r2SCAN gives cupric oxide in P4$_2$/mmc an ab-plane ρ × λ of 16.03 10⁻¹⁶ Ω m² and a ρ × λ parallel to the c axis of 8.052 10⁻¹⁶ Ω m².
r2SCAN gives CuRuMo$_2$ in P4mm an ab-plane ρ × λ of 9.855 10⁻¹⁶ Ω m² and a ρ × λ parallel to the c axis of 10.04 10⁻¹⁶ Ω m².
r2SCAN predicts that Rh3Al in I4/mmm has an ab-plane ρ × λ of 17.62 10⁻¹⁶ Ω m² and a ρ × λ parallel to the c axis of 17.20 10⁻¹⁶ Ω m².
r2SCAN gives AgCa$_2$Sr in P4mm an ab-plane ρ × λ of 18.29 10⁻¹⁶ Ω m² and a ρ × λ parallel to the c axis of 18.71 10⁻¹⁶ Ω m².
r2SCAN predicts that GaTi$_2$N in R$\bar{3}$m has an ab-plane ρ × λ of 15.27 10⁻¹⁶ Ω m² and a ρ × λ parallel to the c axis of 15.39 10⁻¹⁶ Ω m².
PBEsol predicts that HfYGe in P4/nmm has an ab-plane ρ × λ of 13.88 10⁻¹⁶ Ω m², a ρ × λ parallel to the c axis of 41.16 10⁻¹⁶ Ω m², a Hill-averaged Poisson ratio of 0.280, a polycrystalline longitudinal elastic wave velocity v$_l$ of 4.278 km s⁻¹, a polycrystalline transverse sound velocity of 2.365 km s⁻¹ and a θ$_D$ from the mean sound velocity of 279.5 K.
r2SCAN+D3(BJ)-ATM predicts that CuPd in R$\bar{3}$m has an ab-plane ρ × λ of 7.226 10⁻¹⁶ Ω m² and a ρ × λ parallel to the c axis of 11.84 10⁻¹⁶ Ω m².
r2SCAN gives InY$_3$ in P4/mmm an ab-plane ρ × λ of 18.43 10⁻¹⁶ Ω m².
PBEsol predicts that CuRhTiSi$_2$ in I$\bar{4}$m2 has an ab-plane ρ × λ of 19.79 10⁻¹⁶ Ω m², a ρ × λ parallel to the c axis of 23.28 10⁻¹⁶ Ω m² and a Hill-averaged Poisson ratio of 0.393.
PBEsol predicts that NiNbGe in P6$_3$mc has an ab-plane ρ × λ of 63.81 10⁻¹⁶ Ω m², a ρ × λ parallel to the c axis of 9.273 10⁻¹⁶ Ω m², a Hill-averaged Poisson ratio of 0.289, a polycrystalline longitudinal elastic wave velocity v$_l$ of 5.884 km s⁻¹, a polycrystalline transverse sound velocity of 3.204 km s⁻¹ and a θ$_D$ from the mean sound velocity of 440.0 K.
r2SCAN predicts that Ru$_2$TaZr in P4/mmm has an ab-plane ρ × λ of 13.41 10⁻¹⁶ Ω m² and a ρ × λ parallel to the c axis of 6.124 10⁻¹⁶ Ω m².
r2SCAN+D3(BJ)-ATM gives AuPd in R$\bar{3}$m an ab-plane ρ × λ of 8.206 10⁻¹⁶ Ω m² and a ρ × λ parallel to the c axis of 13.86 10⁻¹⁶ Ω m².
r2SCAN predicts that TiW3 in P4/mmm has an ab-plane ρ × λ of 6.854 10⁻¹⁶ Ω m² and a ρ × λ parallel to the c axis of 7.902 10⁻¹⁶ Ω m².
PBEsol gives Al$_3$NiPtRu in P4mm an ab-plane ρ × λ of 10.01 10⁻¹⁶ Ω m², a ρ × λ parallel to the c axis of 32.22 10⁻¹⁶ Ω m², a Hill-averaged Poisson ratio of 0.302, a polycrystalline longitudinal elastic wave velocity v$_l$ of 5.863 km s⁻¹, a polycrystalline transverse sound velocity of 3.122 km s⁻¹ and a θ$_D$ from the mean sound velocity of 440.9 K.
PBEsol predicts that La$_2$C in P$\bar{3}$m1 (lattice parameters set to Y$_2$C values) has an ab-plane ρ × λ of 24.85 10⁻¹⁶ Ω m² and a ρ × λ parallel to the c axis of 18.55 10⁻¹⁶ Ω m².
PBEsol predicts that ScYGe in P4/nmm has an ab-plane ρ × λ of 19.57 10⁻¹⁶ Ω m², a ρ × λ parallel to the c axis of 22.79 10⁻¹⁶ Ω m², a Hill-averaged Poisson ratio of 0.229, a polycrystalline longitudinal elastic wave velocity v$_l$ of 5.385 km s⁻¹, a polycrystalline transverse sound velocity of 3.194 km s⁻¹ and a θ$_D$ from the mean sound velocity of 373.4 K.
PBEsol gives PtLa$_2$CaO in P4/mmm an ab-plane ρ × λ of 13.10 10⁻¹⁶ Ω m², a ρ × λ parallel to the c axis of 10.56 10⁻¹⁶ Ω m², a Hill-averaged Poisson ratio of 0.336, a polycrystalline longitudinal elastic wave velocity v$_l$ of 3.955 km s⁻¹, a polycrystalline transverse sound velocity of 1.968 km s⁻¹ and a θ$_D$ from the mean sound velocity of 234.2 K.
PBEsol predicts that MgZr4Ag in P4/mmm has an ab-plane ρ × λ of 10.52 10⁻¹⁶ Ω m², a ρ × λ parallel to the c axis of 15.21 10⁻¹⁶ Ω m², a Hill-averaged Poisson ratio of 0.323, a polycrystalline longitudinal elastic wave velocity v$_l$ of 4.191 km s⁻¹, a polycrystalline transverse sound velocity of 2.143 km s⁻¹ and a θ$_D$ from the mean sound velocity of 257.6 K.
PBEsol predicts that Ni2Al in I4/mmm (on the lattice of Pt2Al) has an ab-plane ρ × λ of 9.514 10⁻¹⁶ Ω m² and a ρ × λ parallel to the c axis of 9.336 10⁻¹⁶ Ω m².
r2SCAN gives CuAgCoTi in P4mm (at p = 6 GPa) an ab-plane ρ × λ of 10.23 10⁻¹⁶ Ω m² and a ρ × λ parallel to the c axis of 12.16 10⁻¹⁶ Ω m².
r2SCAN gives Ni2AuSi in P4/mmm an ab-plane ρ × λ of 8.284 10⁻¹⁶ Ω m² and a ρ × λ parallel to the c axis of 12.75 10⁻¹⁶ Ω m².
r2SCAN predicts that PtIrMo in I4mm has an ab-plane ρ × λ of 5.475 10⁻¹⁶ Ω m² and a ρ × λ parallel to the c axis of 22.68 10⁻¹⁶ Ω m².
r2SCAN gives CuAgZn in I4mm an ab-plane ρ × λ of 7.755 10⁻¹⁶ Ω m² and a ρ × λ parallel to the c axis of 9.419 10⁻¹⁶ Ω m².
SG4 predicts that PdVSi$_2$ in P4/mmm has an ab-plane ρ × λ of 7.408 10⁻¹⁶ Ω m² and a ρ × λ parallel to the c axis of 10.52 10⁻¹⁶ Ω m².